First-principles data

Compound  Symmetry  Case  Theory  Remark  Change in the rigid work of separation per Nb atom (from the pure crystal's) [eV]  Peak traction (in rigid separation, estimated at r2SCAN's peak opening) [GPa]  Relative change in the peak traction (from the pure crystal's, estimated at r2SCAN's peak opening) [%]
ruthenium metal  P6$_{3}$/mmc  cleavage along a (0001) plane doped with Nb at Ru sites, 3.95 Nb per nm² or 1 per 4 primitive cells of the plane, neutral cell, cut between atomic planes 2.13 Å apart  r2SCAN+rVV10 on r2SCAN geometries  not checked against measurements  -0.19  40.4  -3.7